Relaxed structures from a DFT study of Ga on Ge's site next to interstitial O in Ge (Fd-3m); at the measured lattice

They can include metastable forms, forms that only their symmetry keeps from distorting, and reference structures, such as a clean host or a free molecule. Many lattices were held, and may come from another functional. Learned potentials proposed many of the starting structures, and made any amorphous part.

A supercell with the defect (1 Ga, 215 Ge and 1 O atoms, charge -1), relaxed in r2SCAN:
217
Lattice="-16.9712 0.0001 0 -0.0001 16.9732 0 0 0 -16.9735" pbc="T T T"
O -16.602 10.728 -16.729
Ge -16.265 0.707 -16.265
Ge -10.597 0.718 -16.259
Ge -4.958 0.711 -16.263
Ge -13.442 3.546 -16.265
Ge -7.8 3.526 -16.266
Ge -2.126 3.534 -16.274
Ge -5 6.311 -16.273
Ge -16.276 6.373 -16.277
Ge -10.618 6.377 -16.265
Ge -2.226 9.091 -16.322
Ge -13.464 9.233 -16.254
Ge -7.774 9.197 -16.278
Ge -10.599 12.028 -16.255
Ge -4.953 12.041 -16.272
Ge -13.397 14.89 -16.255
Ge -7.777 14.856 -16.265
Ge -2.144 14.865 -16.265
Ge -15.981 12.232 -15.994
Ge -12.02 2.134 -14.853
Ge -6.36 2.136 -14.854
Ge -0.705 2.127 -14.855
Ge -14.857 4.966 -14.86
Ge -9.2 4.959 -14.858
Ge -3.526 4.96 -14.858
Ge -12.036 7.798 -14.864
Ge -6.367 7.775 -14.864
Ge -0.713 7.812 -14.885
Ge -3.535 10.595 -14.894
Ge -9.182 10.608 -14.849
Ge -6.372 13.431 -14.85
Ge -11.996 13.455 -14.834
Ge -0.726 13.49 -14.817
Ge -14.84 16.28 -14.844
Ge -9.177 16.279 -14.847
Ge -3.532 16.283 -14.844
Ge -14.686 10.67 -14.684
Ge -2.105 6.385 -13.452
Ge -16.254 9.229 -13.459
Ge -4.945 9.196 -13.456
Ge -2.122 12.003 -13.454
Ge -13.428 0.718 -13.428
Ge -7.764 0.715 -13.432
Ge -2.114 0.714 -13.427
Ge -16.264 3.546 -13.443
Ge -10.608 3.544 -13.436
Ge -4.935 3.54 -13.44
Ge -13.442 6.378 -13.444
Ge -7.776 6.36 -13.442
Ge -10.601 9.19 -13.438
Ge -7.78 12.024 -13.425
Ge -4.949 14.849 -13.445
Ge -16.255 14.872 -13.411
Ge -10.587 14.868 -13.426
Ge -13.302 12.056 -13.299
Ge -14.849 2.135 -12.023
Ge -9.187 2.128 -12.024
Ge -3.529 2.124 -12.019
Ge -6.357 4.948 -12.032
Ge -12.027 4.961 -12.031
Ge -0.706 4.963 -12.034
Ge -14.858 7.797 -12.038
Ge -9.19 7.771 -12.03
Ge -3.531 7.786 -12.038
Ge -6.359 10.6 -12.03
Ge -0.695 10.618 -12.025
Ge -9.18 13.444 -12.009
Ge -3.534 13.425 -12.04
Ge -14.831 13.454 -11.995
Ge -12.011 16.276 -12.013
Ge -6.351 16.266 -12.021
Ge -0.698 16.277 -12.006
Ge -11.936 10.6 -11.942
Ge -16.252 0.711 -10.601
Ge -10.598 0.714 -10.598
Ge -4.939 0.7 -10.604
Ge -13.433 3.544 -10.608
Ge -7.772 3.536 -10.609
Ge -2.115 3.543 -10.62
Ge -16.261 6.374 -10.618
Ge -10.609 6.362 -10.612
Ge -4.946 6.366 -10.623
Ge -13.434 9.191 -10.604
Ge -7.78 9.189 -10.614
Ge -2.119 9.199 -10.617
Ge -16.255 12.026 -10.597
Ge -10.555 12.031 -10.555
Ge -4.947 12.014 -10.613
Ge -2.119 14.835 -10.616
Ge -13.426 14.867 -10.586
Ge -7.764 14.854 -10.598
Ge -12.022 2.126 -9.19
Ge -6.362 2.112 -9.197
Ge -0.709 2.119 -9.213
Ge -9.194 4.947 -9.198
Ge -3.539 4.945 -9.209
Ge -14.853 4.956 -9.201
Ge -12.024 7.772 -9.196
Ge -6.367 7.772 -9.208
Ge -0.709 7.78 -9.203
Ge -14.844 10.606 -9.186
Ge -9.163 10.603 -9.166
Ge -3.533 10.606 -9.194
Ge -12.008 13.442 -9.181
Ge -6.353 13.429 -9.188
Ge -0.708 13.432 -9.186
Ge -3.531 16.249 -9.198
Ge -14.844 16.275 -9.176
Ge -9.185 16.264 -9.186
Ge -13.431 0.713 -7.762
Ge -7.772 0.699 -7.771
Ge -2.12 0.704 -7.797
Ge -16.264 3.517 -7.803
Ge -10.607 3.534 -7.774
Ge -4.951 3.527 -7.786
Ge -13.438 6.361 -7.778
Ge -7.785 6.361 -7.785
Ge -2.128 6.354 -7.796
Ge -16.274 9.192 -7.777
Ge -10.614 9.189 -7.78
Ge -4.961 9.186 -7.792
Ge -13.427 12.023 -7.778
Ge -7.765 12.018 -7.761
Ge -2.124 12.016 -7.767
Ge -4.94 14.837 -7.771
Ge -16.266 14.852 -7.774
Ge -10.6 14.852 -7.763
Ge -14.849 2.134 -6.36
Ge -9.194 2.112 -6.364
Ge -3.54 2.105 -6.374
Ge -12.026 4.949 -6.362
Ge -6.372 4.941 -6.374
Ge -0.716 4.913 -6.405
Ge -14.856 7.774 -6.37
Ge -9.205 7.773 -6.37
Ge -3.545 7.768 -6.388
Ge -12.028 10.6 -6.36
Ge -6.359 10.603 -6.362
Ge -0.713 10.6 -6.353
Ge -14.849 13.428 -6.37
Ge -9.19 13.429 -6.352
Ge -12.02 16.263 -6.351
Ge -6.36 16.25 -6.364
Ge -0.713 16.275 -6.373
Ge -3.53 13.432 -6.345
Ge -16.263 0.708 -4.956
Ge -7.786 3.527 -4.951
Ge -2.13 3.519 -4.962
Ge -16.266 6.301 -5.006
Ge -4.963 6.357 -4.961
Ge -7.791 9.186 -4.959
Ge -2.155 9.177 -4.968
Ge -16.274 12.037 -4.95
Ge -10.603 0.697 -4.939
Ge -4.948 0.689 -4.948
Ge -13.434 3.538 -4.937
Ge -10.622 6.367 -4.946
Ge -13.455 9.197 -4.942
Ge -10.617 12.015 -4.943
Ge -4.945 11.992 -4.944
Ge -13.447 14.847 -4.946
Ge -7.77 14.836 -4.94
Ge -2.097 14.85 -4.945
Ge -3.552 4.928 -3.553
Ge -0.738 7.684 -3.643
Ge -12.014 2.123 -3.533
Ge -6.372 2.105 -3.543
Ge -0.712 2.114 -3.542
Ge -9.206 4.945 -3.542
Ge -14.85 4.955 -3.529
Ge -12.035 7.786 -3.532
Ge -6.382 7.77 -3.544
Ge -14.894 10.592 -3.531
Ge -9.194 10.607 -3.534
Ge -3.516 10.613 -3.526
Ge -12.041 13.425 -3.532
Ge -6.344 13.431 -3.532
Ge -0.71 13.428 -3.523
Ge -9.193 16.248 -3.532
Ge -3.534 16.248 -3.535
Ge -14.842 16.281 -3.533
Ge -16.331 9.073 -2.238
Ge -4.962 9.183 -2.156
Ge -13.426 0.715 -2.116
Ge -7.798 0.707 -2.119
Ge -2.126 0.697 -2.122
Ge -16.272 3.531 -2.127
Ge -10.621 3.546 -2.117
Ge -4.965 3.519 -2.129
Ge -2.145 6.339 -2.145
Ge -13.453 6.386 -2.103
Ge -7.795 6.356 -2.128
Ge -10.62 9.2 -2.117
Ge -13.461 12.008 -2.113
Ge -7.771 12.018 -2.122
Ga -2.155 12.073 -2.142
Ge -10.616 14.837 -2.119
Ge -16.265 14.863 -2.141
Ge -4.951 14.852 -2.096
Ge -0.939 10.37 -0.95
Ge -14.85 2.127 -0.707
Ge -9.207 2.128 -0.711
Ge -3.54 2.117 -0.713
Ge -6.4 4.917 -0.718
Ge -12.031 4.965 -0.708
Ge -0.716 4.952 -0.721
Ge -3.626 7.698 -0.737
Ge -14.885 7.815 -0.714
Ge -9.199 7.784 -0.712
Ge -12.024 10.62 -0.696
Ge -6.348 10.605 -0.716
Ge -9.185 13.435 -0.707
Ge -3.526 13.437 -0.708
Ge -14.802 13.512 -0.718
Ge -11.995 16.287 -0.704
Ge -6.374 16.278 -0.713
Ge -0.705 16.262 -0.706
